{"formula": "monoclinic LaRhGa", "sg": "C2/m", "xc": "GGA-PBEsol", "remark": "without LO-TO splitting", "highest zone-center phonon [cm⁻¹]": 196}